DFT results

Formula & Symmetry & System & Theory & Remark & Isotropic ²⁹Si hyperfine coupling a [MHz] & Axial ²⁹Si hyperfine coupling b (A∥ = a + 2b) [MHz] \\
\hline
4H-SiC & P63mc & Re on Si's site, 4H polytype, charge 0, spin 1/2, on the hexagonal site of Si, about Cs symmetry, nucleus: Si with 4 C at 1.88 to 1.90 Å, 3.12 Å from the atom with the most spin, mean of 2 alike & PBEsol on HSE06 geometries & a mean over unlike nuclei or directions; the isotropic part lacks core polarization & -11.2 & -1.42 \\